First-principles data

monoclinic HfO2 (P21/c), Rh on Hf's site, charge -2, spin 1/2, about C1 symmetry, nucleus: O with 3 Hf at 2.08 to 2.14 Å, 2.54 Å from the atom with the most spin / HSE06 (remark: the sign means little, as η is near 1) / quadrupole coupling eQVzz/h of ¹⁷O -0.75 MHz / field-gradient asymmetry η 0.90
sapphire (aluminium oxide), Mo substituting for Al (Mo_{Al}), charge -1, spin 1, about C3 symmetry, nucleus: O with 4 Al at 1.85 to 1.98 Å, 3.8 Å from the atom with the most spin, mean of 3 alike / r2SCAN on HSE06 geometries / quadrupole coupling eQVzz/h of ¹⁷O 2.26 MHz / net spin on the atom (in its Voronoi cell) 0.001 electrons
monoclinic zirconium oxide, Pd substituting for Zr (Pd_{Zr}), charge +1, spin 1/2, about C1 symmetry, nucleus: O with 1 Pd at 2.00 Å and 2 Zr at 2.36 to 2.39 Å, with the most spin / r2SCAN on HSE06 geometries (remark: a lower, rearranged state exists) / quadrupole coupling eQVzz/h of ¹⁷O -10.2 MHz / net spin on the atom (in its Voronoi cell) 0.763 electrons
wurtzite ZnO (P63mc), Cu on Zn's site next to Li on Zn's site, charge -1, spin 1/2, about Cs symmetry, nucleus: O with 3 Zn at 1.96 to 1.97 Å and 1 Cu at 2.01 Å, 2.01 Å from the atom with the most spin, mean of 2 alike / PBEsol on HSE06 geometries (remark: the sign means little, as η is near 1) / quadrupole coupling eQVzz/h of ¹⁷O 0.74 MHz
HfZrO4 (Pc), Mg on Hf's site next to a vacancy of O, polar orthorhombic phase, Hf and Zr in alternate (001) planes, charge +1, spin 1/2, on the O site with 2 Hf and 1 Zr at a mean 2.11 Å, about C1 symmetry, nucleus: O with 1 Hf at 2.09 Å and 2 Zr at 2.09 to 2.15 Å, 2.62 Å from the atom with the most spin / r2SCAN on HSE06 geometries (remark: this charge is never the stable one) / quadrupole coupling eQVzz/h of ¹⁷O 1.07 MHz / net spin on the atom (in its Voronoi cell) 0.038 electrons
α-quartz silicon dioxide, Li–Hf complex (Li_{i}–Hf_{Si}), charge 0, spin 1/2, about C2 symmetry, nucleus: O with 2 Si at 1.60 to 1.62 Å, 4.03 Å from the atom with the most spin, mean of 2 alike / r2SCAN on HSE06 geometries (remark: this charge is never the stable one) / quadrupole coupling eQVzz/h of ¹⁷O -4.88 MHz / net spin on the atom (in its Voronoi cell) 0.007 electrons
β-gallia, Au substituting for Ga (Au_{Ga}), charge -1, spin 1/2, on the Ga site with 6 O at a mean 2.00 Å, about C1 symmetry, nucleus: O with 2 Ga at 1.80 Å and 1 Au at 2.09 Å, 2.09 Å from the atom with the most spin / r2SCAN on HSE06 geometries / quadrupole coupling eQVzz/h of ¹⁷O 7.41 MHz / net spin on the atom (in its Voronoi cell) 0.085 electrons
MgO (magnesia), vacancy–Li complex (Va_{Mg}–Li_{Mg}), charge -1, spin 1, about C2v symmetry, nucleus: O with 6 Mg at 2.09 to 2.15 Å, 2.89 Å from the atom with the most spin, mean of 2 alike / r2SCAN on HSE06 geometries / quadrupole coupling eQVzz/h of ¹⁷O -0.88 MHz / net spin on the atom (in its Voronoi cell) 0.045 electrons